Relaxed structures from a DFT study of these cases:
- the reaction Zr(dmae)2* + F* + Hdmae(g) → Zr(dmae)3* + HF(g) (dmae = 2-dimethylaminoethoxide) at a top Zr atom (originally bonded to 6 F) on β-ZrF4(100)
- the reaction Zr(dmae)3* + F* → Zr vacancy + ZrF(dmae)3(g) (dmae = 2-dimethylaminoethoxide) at a top Zr atom (originally bonded to 6 F) on β-ZrF4(100)
- the reaction Zr* + 4 F* → Zr vacancy + ZrF4(g) at a top Zr atom (originally bonded to 6 F) on β-ZrF4(100)
- the reaction Zr* + 4 F* + 3 Hdmae(g) → Zr vacancy + ZrF(dmae)3(g) + 3 HF(g) (dmae = 2-dimethylaminoethoxide) at a top Zr atom (originally bonded to 6 F) on β-ZrF4(100)
- the etch reaction ZrF4(s) + 3 Hdmae(g) → ZrF(dmae)3(g) + 3 HF(g) (dmae = 2-dimethylaminoethoxide) of bulk ZrF4 (C2/c)
- a top Zr atom (originally bonded to 6 F) carrying 2 dmae (the surface has 2 F fewer; dmae = 2-dimethylaminoethoxide) on β-ZrF4(100)
- a top Zr atom (originally bonded to 6 F) carrying 3 dmae (the surface has 3 F fewer; dmae = 2-dimethylaminoethoxide) on β-ZrF4(100)

They can include metastable forms and reference structures, such as a clean host or a free molecule. Learned potentials proposed many of the starting structures, and made any amorphous part.

A slab (C12F125H30N3O3Zr32), relaxed in r2SCAN+rVV10 with the first 54 atoms held:
205
Lattice="12.5928 0 0 3.1541 12.1914 0 0 0 32.5" pbc="T T F"
F 8.293 0.229 6.013
F 3.203 1.425 6
F 3.574 6.325 6.014
F 11.076 7.521 6
F 10.513 4.226 6.604
F 6.764 6.041 6.618
F 5.794 10.322 6.604
F 14.638 12.137 6.618
F 1.495 4.386 6.896
F 9.369 10.482 6.896
F 5.878 0.895 7.079
F 13.751 6.991 7.079
F 4.005 3.724 7.285
F 11.879 9.819 7.285
Zr 4.113 1.719 7.613
Zr 2.83 5.574 7.57
Zr 11.987 7.815 7.613
Zr 10.704 11.67 7.57
F 10.845 2.102 8.087
F 6.126 8.197 8.088
F 8.74 5.354 8.188
F 4.021 11.45 8.188
F 11.486 5.972 8.32
F 6.767 12.068 8.32
F 4.787 5.819 8.4
F 12.66 11.915 8.4
Zr 11.532 0.152 8.48
Zr 10.416 4.125 8.471
Zr 6.812 6.248 8.48
Zr 5.697 10.221 8.471
F 7.436 0.999 9.049
F 2.662 2.151 9
F 2.717 7.094 9.049
F 10.536 8.247 9.001
F 0.376 1.393 9.327
F 5.309 2.244 9.284
F 8.855 3.015 9.265
F 12.305 3.808 9.312
F 6.688 4.335 9.289
F 8.249 7.488 9.327
F 13.182 8.34 9.285
F 4.135 9.111 9.265
F 7.586 9.904 9.312
F 14.561 10.431 9.289
F 2.225 4.56 9.396
F 10.1 10.656 9.396
F 10.72 0.757 10.428
Zr 7.088 2.545 10.386
Zr 1.327 2.974 10.4
F 10.132 5.055 10.414
F 6.001 6.853 10.428
Zr 2.369 8.641 10.386
Zr 9.201 9.069 10.4
F 5.413 11.15 10.414
F 6.207 0.947 11.434
F 9.713 7.29 11.432
F 1.831 1.189 11.456
F 8.636 1.637 11.486
F 3.094 3.321 11.486
F 8.021 4.061 11.467
F 13.38 4.642 11.545
F 14.109 7.056 11.472
F 3.926 7.75 11.492
F 10.954 9.442 11.52
F 13.477 9.581 11.536
F 3.302 10.158 11.451
F 12.283 2.461 11.557
F 5.621 3.468 11.556
F 7.56 8.56 11.553
F 8.692 10.739 11.553
Zr 9.382 5.402 12.339
Zr 4.666 11.484 12.347
F 12.218 0.104 12.371
Zr 10.61 1.469 12.368
F 10.285 3.49 12.358
F 7.492 6.203 12.38
Zr 5.885 7.562 12.371
F 5.567 9.584 12.384
F 5.087 5.686 12.744
F 11.383 5.664 12.778
F 6.683 11.772 12.795
F 12.978 11.777 12.781
F 2.69 5.163 13.079
F 12.482 7.863 13.126
F 4.605 1.783 13.161
Zr 4.293 3.812 13.165
Zr 13.391 5.963 13.174
Zr 12.18 9.898 13.17
F 10.586 11.278 13.182
Zr 8.707 12.097 13.155
F 6.916 1.308 13.948
F 9.394 6.809 13.937
F 1.513 0.628 13.985
F 9.316 1.829 13.965
F 8.654 4.368 14.029
F 4.552 7.879 13.987
F 14.094 9.666 14.025
F 8.393 10.155 14.047
F 3.871 10.409 13.994
F 11.831 1.899 14.063
F 2.666 2.824 14.071
F 6.21 3.68 14.076
F 13.122 4.066 14.097
F 2.165 7.254 14.088
F 7.074 8.022 14.058
F 10.601 8.946 14.131
F 4.935 0.203 15.118
Zr 7.843 2.782 15.131
F 4.124 4.64 15.085
F 12.608 6.29 15.102
Zr 3.08 8.813 15.13
Zr 0.974 2.262 15.184
Zr 8.833 8.422 15.165
F 12.125 10.722 15.15
F 8.274 0.924 16.126
F 8.005 6.749 16.083
F 4.86 9.371 16.088
F 12.737 0.665 16.219
F 2.669 1.372 16.224
F 6.098 2.233 16.221
F 9.616 3.128 16.156
F 13.892 8.285 16.232
F 9.806 10.076 16.232
F 1.919 3.804 16.316
F 3.552 7.106 16.309
F 10.435 7.577 16.321
F 15.15 10.387 16.378
F 12.158 3.058 16.49
F 7.417 4.275 16.476
F 7.485 9.126 16.532
Zr 4.56 1.145 17.013
Zr 3.386 5.12 17.037
Zr 12.342 7.159 17.047
Zr 11.308 11.25 17.012
F 5.393 5.548 17.194
F 7.052 11.394 17.2
F 11.442 5.343 17.33
F 14.083 6.012 17.331
F 4.11 3.168 17.365
F 11.98 9.329 17.388
F 13.233 11.811 17.406
F 6.387 0.041 17.454
Zr 7.387 5.895 17.943
Zr 5.885 9.793 17.911
Zr 10.721 3.336 18.003
Zr 15.388 11.657 18.023
F 6.069 7.758 18.149
F 4.856 11.76 18.055
F 9.109 4.721 18.262
O 12.002 1.482 18.642
F 9.348 2.105 18.592
O 3.937 9.676 18.619
F 8.548 7.253 18.658
H 3.489 7.659 18.756
H 9.087 10.22 18.819
F 4.488 1.127 18.912
F 3.381 5.202 18.927
F 12.4 7.317 18.941
H 2.004 1.882 19.143
H 10.33 8.977 19.121
C 3.402 8.566 19.356
C 9.933 9.936 19.44
N 10.988 10.986 19.369
F 6.677 5.171 19.547
H 2.342 8.762 19.527
F 6.798 10.015 19.571
O 14.408 11.051 19.565
H 6.264 0.171 19.74
H 1.145 3.316 19.747
F 11.371 3.986 19.665
H 12.504 9.566 19.722
H 7.877 0.898 19.773
C 12.634 1.494 19.942
C 7.294 0.018 20.036
H 9.845 0.289 19.993
C 1.351 2.262 19.951
H 0.24 0.453 20.244
C 12.142 10.489 20.173
C 13.297 11.477 20.31
H 5.204 8.214 20.45
H 9.576 9.845 20.47
H 11.947 1.905 20.684
H 3.837 3.061 20.728
C 4.142 8.35 20.663
H 3.323 0.561 20.858
H 3.79 7.394 21.095
H 10.483 12.061 21.12
H 11.741 10.236 21.162
N 1.968 2.167 21.263
H 2.566 4.173 21.274
C 2.996 3.184 21.431
H 13.6 11.539 21.36
H 1.74 0.073 21.489
C 2.511 0.843 21.545
H 14.503 9.322 21.583
N 3.999 9.459 21.595
H 6.041 9.612 22.009
C 2.731 9.389 22.297
H 3.388 3.131 22.448
C 5.1 9.491 22.545
H 2.904 0.837 22.564
H 15.183 10.288 22.901
H 2.673 8.51 22.965
H 5.155 8.575 23.16
H 4.973 10.34 23.219

A slab (C12F125H30N3O3Zr32), relaxed in r2SCAN+rVV10 with the first 54 atoms held:
205
Lattice="12.5928 0 0 3.1541 12.1914 0 0 0 32.5" pbc="T T F"
F 8.293 0.229 6.013
F 3.203 1.425 6
F 3.574 6.325 6.014
F 11.076 7.521 6
F 10.513 4.226 6.604
F 6.764 6.041 6.618
F 5.794 10.322 6.604
F 14.638 12.137 6.618
F 1.495 4.386 6.896
F 9.369 10.482 6.896
F 5.878 0.895 7.079
F 13.751 6.991 7.079
F 4.005 3.724 7.285
F 11.879 9.819 7.285
Zr 4.113 1.719 7.613
Zr 2.83 5.574 7.57
Zr 11.987 7.815 7.613
Zr 10.704 11.67 7.57
F 10.845 2.102 8.087
F 6.126 8.197 8.088
F 8.74 5.354 8.188
F 4.021 11.45 8.188
F 11.486 5.972 8.32
F 6.767 12.068 8.32
F 4.787 5.819 8.4
F 12.66 11.915 8.4
Zr 11.532 0.152 8.48
Zr 10.416 4.125 8.471
Zr 6.812 6.248 8.48
Zr 5.697 10.221 8.471
F 7.436 0.999 9.049
F 2.662 2.151 9
F 2.717 7.094 9.049
F 10.536 8.247 9.001
F 0.376 1.393 9.327
F 5.309 2.244 9.284
F 8.855 3.015 9.265
F 12.305 3.808 9.312
F 6.688 4.335 9.289
F 8.249 7.488 9.327
F 13.182 8.34 9.285
F 4.135 9.111 9.265
F 7.586 9.904 9.312
F 14.561 10.431 9.289
F 2.225 4.56 9.396
F 10.1 10.656 9.396
F 10.72 0.757 10.428
Zr 7.088 2.545 10.386
Zr 1.327 2.974 10.4
F 10.132 5.055 10.414
F 6.001 6.853 10.428
Zr 2.369 8.641 10.386
Zr 9.201 9.069 10.4
F 5.413 11.15 10.414
F 9.718 7.293 11.432
F 6.204 0.954 11.453
F 1.823 1.183 11.471
F 8.638 1.641 11.484
F 3.097 3.311 11.482
F 8.02 4.062 11.467
F 13.375 4.633 11.544
F 14.094 7.053 11.459
F 3.919 7.743 11.483
F 10.961 9.452 11.503
F 13.476 9.592 11.517
F 3.301 10.155 11.472
F 12.282 2.455 11.555
F 5.619 3.449 11.567
F 7.567 8.555 11.552
F 8.693 10.746 11.558
Zr 9.381 5.409 12.332
F 12.218 0.099 12.399
Zr 10.613 1.476 12.367
F 10.29 3.498 12.354
F 7.49 6.2 12.379
Zr 5.884 7.553 12.365
F 5.571 9.575 12.364
Zr 4.669 11.476 12.359
F 5.081 5.668 12.723
F 11.379 5.677 12.767
F 6.679 11.781 12.812
F 12.975 11.792 12.773
F 2.681 5.153 13.076
F 12.486 7.875 13.127
F 4.609 1.782 13.216
Zr 4.278 3.806 13.173
Zr 13.384 5.958 13.169
Zr 12.195 9.906 13.151
F 10.591 11.294 13.179
Zr 8.709 12.101 13.175
F 9.386 6.812 13.938
F 1.493 0.604 14.023
F 6.918 1.31 13.973
F 9.313 1.859 13.957
F 2.626 2.806 14.044
F 8.66 4.386 14.028
F 2.156 7.255 14.042
F 4.557 7.832 13.963
F 7.074 8.034 14.042
F 14.135 9.69 13.985
F 8.377 10.176 14.024
F 3.956 10.379 14.044
F 11.825 1.919 14.071
F 6.219 3.696 14.072
F 13.103 4.072 14.118
F 10.575 8.963 14.063
Zr 7.839 2.805 15.116
F 4.104 4.602 15.089
F 12.59 6.303 15.083
Zr 8.841 8.46 15.128
Zr 3.094 8.78 15.115
F 12.146 10.691 15.124
F 4.958 0.179 15.183
Zr 0.965 2.234 15.203
F 8.338 0.977 16.124
F 7.989 6.837 16.111
F 2.717 1.377 16.233
F 6.131 2.281 16.229
F 9.596 3.191 16.162
F 13.855 8.289 16.16
F 4.851 9.036 16.185
F 9.847 10.131 16.198
F 12.635 0.751 16.271
F 1.892 3.8 16.291
F 3.428 7.01 16.269
F 10.427 7.674 16.265
F 7.489 9.267 16.448
F 15.236 10.251 16.431
F 7.426 4.349 16.474
F 12.178 3.1 16.594
Zr 3.314 5.097 17.047
Zr 12.32 7.226 16.996
Zr 11.388 11.271 16.999
Zr 4.625 1.181 17.066
F 11.22 5.477 17.124
F 5.308 5.534 17.23
F 4.855 11.393 17.193
F 4.097 3.172 17.33
F 13.312 11.783 17.261
F 6.507 0.106 17.443
F 13.976 5.999 17.356
F 11.998 9.325 17.4
F 7.214 11.482 17.586
Zr 10.703 3.609 17.93
Zr 7.305 5.935 17.941
Zr 5.951 9.796 17.858
F 6.113 7.711 18.111
Zr 15.457 11.593 18.09
F 9.007 4.607 18.426
F 10.115 1.902 18.593
H 1.475 2.635 18.582
F 8.603 7.166 18.646
F 3.235 5.022 18.936
F 12.186 7.217 18.89
O 4.146 9.938 18.907
H 9.068 10.75 18.918
O 0.431 0.918 19.027
H 2.448 1.21 18.999
F 4.844 1.363 18.952
H 9.996 9.232 19.072
C 1.533 1.763 19.248
H 3.449 7.397 19.312
F 11.848 4.02 19.39
N 11.132 11.008 19.382
F 6.859 9.802 19.543
C 9.853 10.24 19.463
O 14.28 11.017 19.493
H 6.887 0.615 19.627
F 6.627 5.207 19.557
H 14.647 8.441 19.641
H 12.284 9.27 19.683
H 8.645 0.775 19.856
C 7.777 0.141 20.028
C 3.013 8.102 20.044
C 3.931 9.301 20.181
C 12.108 10.211 20.199
H 9.541 10.16 20.508
H 1.602 5.843 20.638
H 4.906 9.008 20.575
C 13.427 10.852 20.573
C 1.635 2.276 20.684
H 2.531 2.91 20.705
H 5.628 11.761 20.683
H 0.777 2.916 20.894
H 3.499 10.03 20.866
H 7.638 0 21.105
H 4.14 5.849 21.112
H 13.303 7.3 21.106
H 11.596 9.976 21.141
H 13.279 11.814 21.078
H 3.688 0.748 21.215
N 2.785 7.486 21.339
H 13.883 10.172 21.308
H 0.034 0.026 21.399
C 14.165 6.679 21.352
C 2.744 0.274 21.489
N 1.738 1.283 21.738
C 3.929 6.696 21.782
H 4.825 7.315 21.842
C 0.474 0.702 22.148
H 12.347 1.498 22.349
H 14.021 6.27 22.353
H 6.055 11.874 22.394
H 3.727 6.308 22.781
H 0.625 0.136 23.071

A slab (C12F125H30N3O3Zr32), relaxed in r2SCAN+rVV10 with the first 54 atoms held:
205
Lattice="12.5928 0 0 3.1541 12.1914 0 0 0 32.5" pbc="T T F"
F 8.293 0.229 6.013
F 3.203 1.425 6
F 3.574 6.325 6.014
F 11.076 7.521 6
F 10.513 4.226 6.604
F 6.764 6.041 6.618
F 5.794 10.322 6.604
F 14.638 12.137 6.618
F 1.495 4.386 6.896
F 9.369 10.482 6.896
F 5.878 0.895 7.079
F 13.751 6.991 7.079
F 4.005 3.724 7.285
F 11.879 9.819 7.285
Zr 4.113 1.719 7.613
Zr 2.83 5.574 7.57
Zr 11.987 7.815 7.613
Zr 10.704 11.67 7.57
F 10.845 2.102 8.087
F 6.126 8.197 8.088
F 8.74 5.354 8.188
F 4.021 11.45 8.188
F 11.486 5.972 8.32
F 6.767 12.068 8.32
F 4.787 5.819 8.4
F 12.66 11.915 8.4
Zr 11.532 0.152 8.48
Zr 10.416 4.125 8.471
Zr 6.812 6.248 8.48
Zr 5.697 10.221 8.471
F 7.436 0.999 9.049
F 2.662 2.151 9
F 2.717 7.094 9.049
F 10.536 8.247 9.001
F 0.376 1.393 9.327
F 5.309 2.244 9.284
F 8.855 3.015 9.265
F 12.305 3.808 9.312
F 6.688 4.335 9.289
F 8.249 7.488 9.327
F 13.182 8.34 9.285
F 4.135 9.111 9.265
F 7.586 9.904 9.312
F 14.561 10.431 9.289
F 2.225 4.56 9.396
F 10.1 10.656 9.396
F 10.72 0.757 10.428
Zr 7.088 2.545 10.386
Zr 1.327 2.974 10.4
F 10.132 5.055 10.414
F 6.001 6.853 10.428
Zr 2.369 8.641 10.386
Zr 9.201 9.069 10.4
F 5.413 11.15 10.414
F 9.718 7.293 11.434
F 6.21 0.955 11.46
F 1.823 1.184 11.472
F 8.639 1.644 11.485
F 3.092 3.314 11.489
F 8.019 4.063 11.469
F 13.377 4.636 11.54
F 14.087 7.051 11.451
F 3.917 7.74 11.484
F 10.965 9.451 11.492
F 13.473 9.591 11.51
F 3.3 10.153 11.475
F 12.283 2.456 11.557
F 5.615 3.451 11.56
F 7.569 8.553 11.552
F 8.693 10.745 11.562
Zr 9.381 5.408 12.335
F 12.22 0.098 12.397
Zr 10.614 1.476 12.37
F 10.29 3.498 12.354
F 7.488 6.199 12.385
Zr 5.885 7.553 12.364
F 5.572 9.575 12.357
Zr 4.669 11.477 12.36
F 5.078 5.667 12.724
F 11.378 5.676 12.771
F 6.677 11.783 12.811
F 12.973 11.794 12.767
F 2.68 5.146 13.097
F 12.48 7.874 13.131
Zr 12.194 9.905 13.141
F 4.614 1.781 13.207
Zr 4.282 3.804 13.175
Zr 13.386 5.956 13.163
F 10.591 11.294 13.169
Zr 8.707 12.102 13.182
F 9.38 6.811 13.942
F 1.492 0.604 14.03
F 6.913 1.292 14
F 9.306 1.859 13.958
F 8.669 4.385 14.034
F 2.16 7.275 14.001
F 4.57 7.834 13.963
F 7.079 8.044 14.04
F 10.563 8.967 14.042
F 14.133 9.699 13.972
F 8.373 10.191 14.033
F 3.966 10.377 14.045
F 11.821 1.909 14.075
F 2.638 2.797 14.059
F 6.233 3.688 14.055
F 13.106 4.055 14.099
Zr 7.838 2.805 15.121
F 4.125 4.579 15.096
F 12.617 6.283 15.081
Zr 8.841 8.467 15.126
Zr 3.091 8.779 15.103
F 12.147 10.696 15.113
F 4.92 0.194 15.194
Zr 0.967 2.238 15.21
F 8.347 0.988 16.141
F 7.982 6.865 16.125
F 13.85 8.275 16.137
F 6.116 2.292 16.225
F 9.592 3.186 16.177
F 3.406 6.985 16.224
F 10.436 7.67 16.243
F 4.828 9 16.215
F 9.856 10.105 16.189
F 12.615 0.752 16.277
F 2.685 1.394 16.278
F 1.881 3.82 16.285
F 7.481 9.312 16.442
F 15.207 10.243 16.404
F 7.427 4.36 16.466
F 12.171 3.111 16.574
Zr 3.313 5.1 17.042
Zr 12.321 7.22 16.988
Zr 11.393 11.267 16.982
Zr 4.616 1.194 17.082
F 11.206 5.483 17.091
F 4.848 11.356 17.118
F 5.315 5.55 17.207
F 13.313 11.784 17.278
F 6.5 0.06 17.39
F 4.064 3.181 17.364
F 13.973 6.003 17.377
F 12.008 9.321 17.384
F 7.19 11.531 17.682
Zr 10.716 3.624 17.926
Zr 7.301 5.933 17.942
Zr 5.954 9.805 17.858
F 6.124 7.721 18.119
Zr 15.478 11.612 18.064
F 9.006 4.602 18.419
F 10.165 1.929 18.652
F 8.603 7.156 18.66
F 5.09 1.477 18.899
F 3.286 5.127 18.933
F 12.168 7.221 18.882
O 4.15 9.974 18.911
H 9.086 10.769 18.942
O 0.398 0.973 19.006
H 10.002 9.242 19.074
H 3.493 7.428 19.289
F 11.843 4.128 19.374
N 11.162 11.007 19.363
C 9.877 10.25 19.47
O 14.328 11.08 19.509
H 6.959 0.639 19.576
F 6.612 5.199 19.551
H 14.663 8.429 19.619
H 12.336 9.277 19.631
F 6.831 9.798 19.564
H 8.714 0.757 19.831
C 7.83 0.146 19.996
C 3.036 8.112 20.024
H 2.331 3.169 20.248
C 3.922 9.332 20.179
C 12.149 10.206 20.163
C 12.942 1.377 20.363
H 12.967 2.467 20.402
H 9.587 10.172 20.521
H 4.029 2.861 20.575
H 1.615 5.849 20.633
H 4.894 9.062 20.596
C 13.455 10.856 20.565
N 2.804 1.176 20.733
H 11.992 1.056 20.809
C 3.015 2.608 20.882
H 3.451 10.046 20.854
H 7.671 0.018 21.073
H 4.799 0.721 21.139
H 4.13 5.814 21.097
H 13.331 7.314 21.104
H 11.64 9.946 21.101
H 13.28 11.794 21.105
H 4.577 11.88 21.123
C 1.48 0.781 21.175
C 14.191 6.689 21.344
N 2.817 7.486 21.317
H 13.912 10.157 21.283
H 6.828 11.559 21.33
C 3.806 0.439 21.486
C 3.961 6.687 21.745
H 4.871 7.287 21.749
H 2.87 2.94 21.927
H 1.306 1.064 22.235
H 14.055 6.285 22.349
H 3.745 0.648 22.571
H 3.789 6.338 22.764

A slab (C12F125H30N3O3Zr32), relaxed in r2SCAN+rVV10 with the first 54 atoms held:
205
Lattice="12.5928 0 0 3.1541 12.1914 0 0 0 32.5" pbc="T T F"
F 8.293 0.229 6.013
F 3.203 1.425 6
F 3.574 6.325 6.014
F 11.076 7.521 6
F 10.513 4.226 6.604
F 6.764 6.041 6.618
F 5.794 10.322 6.604
F 14.638 12.137 6.617
F 1.495 4.386 6.896
F 9.369 10.482 6.896
F 5.878 0.895 7.079
F 13.751 6.991 7.079
F 4.005 3.724 7.285
F 11.879 9.819 7.285
Zr 4.113 1.719 7.613
Zr 2.83 5.574 7.57
Zr 11.987 7.815 7.613
Zr 10.704 11.67 7.57
F 10.845 2.102 8.087
F 6.126 8.197 8.088
F 8.74 5.354 8.188
F 4.021 11.45 8.188
F 11.486 5.972 8.32
F 6.767 12.068 8.32
F 4.787 5.819 8.4
F 12.66 11.915 8.4
Zr 11.532 0.152 8.48
Zr 10.416 4.125 8.471
Zr 6.812 6.248 8.48
Zr 5.697 10.221 8.471
F 7.436 0.999 9.049
F 2.662 2.151 9
F 2.717 7.094 9.049
F 10.536 8.247 9.001
F 0.376 1.393 9.327
F 5.309 2.244 9.284
F 8.855 3.015 9.265
F 12.305 3.808 9.312
F 6.688 4.335 9.289
F 8.249 7.488 9.327
F 13.182 8.34 9.285
F 4.135 9.111 9.265
F 7.586 9.904 9.312
F 14.561 10.431 9.289
F 2.225 4.56 9.396
F 10.1 10.656 9.396
F 10.72 0.757 10.428
Zr 7.088 2.545 10.386
Zr 1.327 2.974 10.4
F 10.132 5.055 10.414
F 6.001 6.853 10.428
Zr 2.369 8.641 10.386
Zr 9.201 9.069 10.4
F 5.413 11.15 10.414
F 6.2 0.952 11.442
F 9.716 7.294 11.428
F 1.832 1.185 11.455
F 8.634 1.634 11.481
F 3.098 3.318 11.48
F 8.02 4.059 11.468
F 13.387 4.641 11.546
F 14.111 7.058 11.469
F 3.928 7.745 11.485
F 10.953 9.445 11.528
F 13.483 9.589 11.541
F 3.305 10.149 11.465
F 8.696 10.745 11.549
F 12.285 2.46 11.556
F 5.615 3.46 11.556
F 7.558 8.563 11.553
F 10.29 3.494 12.349
Zr 9.385 5.406 12.333
F 12.217 0.098 12.365
Zr 10.61 1.472 12.36
F 7.497 6.207 12.373
Zr 5.881 7.56 12.378
F 5.566 9.585 12.394
Zr 4.666 11.48 12.351
F 5.094 5.683 12.756
F 11.386 5.676 12.764
F 6.686 11.769 12.805
F 12.977 11.783 12.779
F 2.698 5.177 13.074
F 12.492 7.873 13.118
F 4.604 1.776 13.203
Zr 4.284 3.806 13.162
Zr 13.394 5.969 13.177
Zr 12.191 9.903 13.172
F 10.59 11.273 13.193
Zr 8.71 12.09 13.16
F 6.92 1.306 13.939
F 9.403 6.819 13.931
F 1.508 0.621 13.977
F 9.318 1.844 13.952
F 2.635 2.827 14.04
F 8.659 4.379 14.021
F 4.531 7.889 13.983
F 8.405 10.132 14.021
F 3.885 10.416 14.035
F 11.829 1.892 14.05
F 6.213 3.682 14.059
F 13.119 4.089 14.097
F 2.149 7.264 14.107
F 7.071 8.014 14.059
F 14.106 9.687 14.052
F 10.631 8.945 14.154
F 4.977 0.148 15.147
Zr 7.84 2.789 15.111
F 4.113 4.606 15.085
F 12.572 6.313 15.098
Zr 0.957 2.246 15.175
Zr 8.847 8.424 15.157
Zr 3.078 8.829 15.168
F 12.155 10.737 15.152
F 8.308 0.927 16.098
F 8.005 6.763 16.083
F 4.876 9.273 16.125
F 2.748 1.332 16.174
F 6.111 2.236 16.206
F 9.586 3.151 16.153
F 13.9 8.286 16.25
F 9.825 10.113 16.221
F 0.194 0.695 16.255
F 1.915 3.752 16.324
F 3.537 7.063 16.292
F 10.419 7.585 16.34
F 12.109 3.113 16.41
F 7.391 4.299 16.437
F 7.491 9.15 16.498
F 15.239 10.351 16.545
Zr 4.603 1.134 17.023
Zr 3.365 5.092 17.029
Zr 12.335 7.16 17.042
Zr 11.355 11.266 17.007
F 5.353 5.493 17.226
F 4.111 3.146 17.348
F 14.057 5.979 17.29
F 11.414 5.36 17.368
F 11.987 9.319 17.364
F 7.195 11.374 17.372
F 6.457 0.095 17.479
F 13.269 11.813 17.478
F 4.894 11.635 17.814
Zr 7.363 5.885 17.93
Zr 5.929 9.754 17.897
Zr 10.683 3.334 17.994
H 1.427 1.787 18.087
F 6.055 7.698 18.07
Zr 15.435 11.683 18.232
F 9.049 4.681 18.266
O 11.994 1.612 18.554
F 9.354 2.043 18.563
H 13.274 3.28 18.649
F 8.54 7.228 18.648
H 3.564 7.695 18.571
H 9.043 10.252 18.706
C 0.699 2.194 18.796
O 4.035 9.693 18.779
F 4.488 1.198 18.933
F 3.278 5.098 18.926
F 12.455 7.312 18.937
H 10.219 8.944 18.982
C 3.44 8.497 19.3
C 9.856 9.904 19.334
N 10.956 10.908 19.336
H 2.37 8.677 19.422
F 6.901 9.744 19.546
F 6.651 5.203 19.556
H 12.41 9.412 19.648
O 14.344 10.96 19.636
H 6.273 0.125 19.749
F 11.254 3.982 19.701
H 7.903 0.806 19.803
H 6.056 12.13 19.88
C 10.452 12.125 20.042
C 12.056 10.313 20.144
C 1.103 1.872 20.205
H 9.778 0.099 20.302
H 9.47 9.781 20.35
N 0.917 0.412 20.419
H 2.142 2.164 20.379
C 13.222 11.243 20.428
H 5.161 8.061 20.483
C 4.075 8.057 20.604
C 5.36 11.951 20.692
H 3.783 7.009 20.792
H 5.187 10.886 20.822
H 13.058 2.431 20.89
H 11.602 10.005 21.094
H 10.481 11.943 21.121
H 14.261 8.695 21.425
H 11.71 0.701 21.47
H 13.507 11.107 21.475
C 0.075 0.207 21.609
H 2.649 0.166 21.611
N 3.731 8.925 21.727
H 3.098 11.328 21.759
C 2.402 8.624 22.229
H 5.695 9.107 22.42
H 0.566 0.642 22.489
H 2.337 7.608 22.656
C 4.712 8.816 22.793
H 14.722 9.34 23.009
H 4.784 7.792 23.202
H 4.44 9.489 23.61
